First-principles data

Fr2KAsH2F4 [I4/mmm] was studied in DFT-PBEsol, where its formation energy equals -1.64 eV per atom.

Cr2S3Se [P3m1] (under 4 GPa pressure) was studied in r²SCAN+D3(BJ) (remark: without LO-TO splitting), where its highest zone-center phonon equals 522 cm⁻¹.

Within DFT-HSE06, Ag3SbO4 [P-43n] is found to have a volume of 15.9 Å³ per atom.

CaLaPtCu [P3m1] was studied in DFT (LDA), where its density of states within about 0.2 eV of the Fermi level equals 0.623 states/eV per atom and its mean Fermi velocity equals 3.560 10⁵ m/s.

Y3Ag2In [P4/mmm] was studied in PET-OMAD-S (machine-learned potential), where its lowest optical phonon at the zone centre (negative if imaginary) equals 65.47 cm⁻¹.

Within DFT-r2SCAN, Hf2ZrNbN4 [P3m1] is found to have a formation energy of -1.71 eV per atom.

Zr2GaSb3 [P-4m2] was studied in DFT-r2SCAN, where its volume equals 22.6 Å³ per atom.

B5N2P2As [I-4m2] (-1% uniaxial strain along [001]) was studied in DFT-PBEsol, where its volume equals 9.5 Å³ per atom.

Within SevenNet-0 (machine-learned potential), NbCu2 [I4/mmm] is found to have an elastic constant C44 of 71.33 GPa, a Poisson's ratio (Hill average) of 0.391, a longitudinal speed of sound in a polycrystal of 4.170 km/s, a transverse speed of sound in a polycrystal of 1.766 km/s and an elastic Debye temperature of 246.3 K.

Within DFT-r2SCAN, GaAl3BP5 [R3m] is found to have a formation energy of -0.49 eV per atom.

Within r²SCAN+D3(BJ), Ge3SSe5 [P3m1] is found to have a formation energy of -0.19 eV per atom.

Within DFT-HSE06, Sb2CrO2Te3 [I4/mmm] is found to have a calculated band gap of 0.00 eV.

Within DFT-PBEsol, LuScB2O6 [R-3] (+1% uniaxial strain along [0001]) (remark: without LO-TO splitting) is found to have a highest zone-center phonon of 1228 cm⁻¹.

Within DFT-PBEsol, CaPtN [P42/mmc] (+3% isotropic strain within the (110) plane) (remark: without LO-TO splitting) is found to have a highest zone-center phonon of 890 cm⁻¹.

Within DFT (LDA), Sc2Se [P63mc] (at the lattice parameters of Sc2S) is found to have a calculated band gap of 0.00 eV.

TaCr2SiC4 [P3m1] (under 4.5 GPa pressure) was studied in DFT-PBEsol, where its magnetic moment equals 0.38 μB per atom.